Q: What does LAK on r2SCAN geometries give for an H atom (neighbours Ga at 1.62 Å (which has 3 O), In at 2.19 Å (3 O); nearest O at 2.70 and 2.83 Å) at an O vacancy holding one H (charge 0; as H on metal; the missing O was bonded to 1 In, 1 Ga and 1 Zn; nearest metals In at 1.8 Å, Zn at 2.0 Å, Ga at 2.3 Å, In at 3.7 Å and Zn at 4.1 Å) in low-density amorphous structure of InGaZnO$_4$ at 4.75 grams per cubic centimetre (remark: not checked against measurements; a learned potential made the glass; this form is never the stable one in HSE06)?
A: The isotropic ¹H HFCC is 99 MHz, the ¹H HFCC (smallest-magnitude principal component) is 89.0 MHz, the intermediate-magnitude principal value of the ¹H hyperfine tensor is 89.0 MHz and the ¹H hyperfine coupling tensor principal component (largest in magnitude) is 120 MHz.